Calculated properties

crystal, space group, system, functional, remark, result
"Si(100)-(2×1), with one Cl on each dimer atom, after replacing 0.8 Cl per nm² by F", -, "removal of one surface atom as SiF(g), 1.18 nm² cell", r²SCAN+rVV10, not checked against measurements; an upper bound, "energy required for removal at the least strongly held site found, any ligands being taken from the surface 6.18 eV"
gas-phase dissociation GeHMeCl2⁻ → GeHCl2 + CH3⁻, -, -, ωB97M-V//ωB97X-D3(BJ), not checked against measurements, ΔE of dissociation at 0 K 4.11 eV
α-cristobalite SiO2(101) at a coverage of 4.9 Cl nm⁻², -, "reaction Cl* + aniline → NHPh* + HCl, supercell area 1.63 nm², p_gas = 10 Pa", transition-state theory on r²SCAN+rVV10, this method missed its lab check on sticking probabilities, "lg(r_net / s⁻¹) per site, competing pathways excluded, T = 150 °C -10.0; lg(r_net / s⁻¹) per site, competing pathways excluded, T = 250 °C -8.3; lg(r_net / s⁻¹) per site, competing pathways excluded, T = 350 °C -7.2; lg(r_net / s⁻¹) per site, competing pathways excluded, T = 450 °C -6.3"
a-Al2O3 with a surface OH coverage of 7.2 per nm², -, "inhibitor layer of trimethoxy(phenyl)silane (bound by SiPh(OMe)3 + H* → SiC8H11O2* + CH4O), cell footprint 1.11 nm²", optB88-vdW//r²SCAN+rVV10, r2SCAN+rVV10 missed its lab check on layers' densities and losses; one patch of a glass that a learned potential made; sensitive to the site; the full layer is bonded otherwise than a lone molecule; the slab has a lower form, saturation coverage θ_sat (filled until no sites remain or further molecules gain over 1.2 eV less than the first) 2.7 molecules per nm²
gas-phase dissociative ionization e⁻ + GeMe3(dmae) → GeMe2(dmae) + CH3⁺ + 2 e⁻, -, dmae: 2-dimethylaminoethoxo, ωB97M-V//ωB97X-D3(BJ), not checked against measurements, reaction threshold energy from thermochemistry at 0 K 13.07 eV
non-crystalline Ga-Zn oxide of metal composition Ga:Zn = 1:1, -, "Ga atom (neighbours O at 1.75, 1.83 and 1.83 Å; nearest metal Zn at 2.66 Å; 2.08 Å from the defect) at an O vacancy holding one H (charge 0; as H on metal; the missing O was bonded to 2 Ga and 2 Zn; nearest metals Zn at 1.9 Å, Ga at 2.1 Å, Ga at 2.1 Å, Zn at 2.3 Å and Zn at 3.2 Å)", DFT (r2SCAN), a learned potential made the glass; this form is never the stable one in HSE06, integrated s spin density within the atom's PAW sphere 0.022 electrons; atomic p spin population (PAW sphere) 0.067 electrons; d spin density integrated over the atom's PAW sphere 0.021 electrons
non-crystalline In-Ga oxide of metal composition In:Ga = 3:1, -, "O atom (bonded to 2 In and 1 Ga; 3.46 Å from the defect) at interstitial H (charge -1; as a hydroxyl; nearest metals In at 2.6 Å, Ga at 2.6 Å, In at 2.8 Å, In at 2.8 Å and In at 3.1 Å)", LAK on r²SCAN geometries, "such values missed their lab check; a learned potential made the glass; it may ionize in a larger cell; metals trap two of the electrons, and in HSE06 such forms are almost never as stable as charge +1; includes a lasting rearrangement of the glass", ¹⁷O quadrupole coupling constant (C_Q) 2.51 MHz
"Si0.5Ge0.5(100)-(2×1), with one Cl on each dimer atom", -, "etch step (*Si)2GeCl2 + Cl(g) → (*Si)GeCl3 + *Si• (Cl• breaking the Ge-Si back bond, from the Ge side; once the site has reacted with 1 Cl2), at a site where one Ge atom starts bonded to Cl at 2.14, Cl at 2.24, Si at 2.37, Si at 2.46 Å, 1.22 nm² cell", HSE06-D3(BJ)//r²SCAN+rVV10, this method missed its lab check on barriers; includes the strain of a crowded layer; its electronic state is in doubt; one random arrangement of the alloy; semilocal DFT tends to lower or remove radicals' barriers; the etchant has already bound at the start; the path was followed in a higher electronic state; the saddle covers only part of the step; the saddle may be that of another motion, "E_a,rev 1.05 eV"
EI fragmentation TiCl4(OH2) + e⁻ → [H2O]⁺ + TiCl4 + 2e⁻ (gas phase), -, -, B2GP-PLYP-D3(BJ)//ωB97X-D3(BJ), not checked against measurements, reaction threshold energy from thermochemistry at 0 K 12.77 eV
AlB2-type HfB2, P6/mmm, r2SCAN structure, DFT (r2SCAN), -, average Fermi velocity 10.3 ×10⁵ m/s
cubic aluminum antimonide, -, Cr-on-Al substitution, DD-RSH-CAM, "spin-orbit coupling matters here, and is left out; may be too deep; less sure for a partly filled d or f shell; this method missed its lab check", acceptor ionization energy (0/−) 0.42 eV; trap depth E_c − E_t (0/−) 1.37 eV
"vacancy-compensated antipolar Pbca-ZrO2 (12.5 cation% Al, 6.25 cation% Ge, 3.12% of O sites vacant)", -, "relaxed lattice parameters and positions (zero stress), one Zr26Al4Ge2O62 SQS, no configurational averaging", r²SCAN+rVV10, not checked against measurements, theoretical band-gap energy (counting any defect levels) 3.90 eV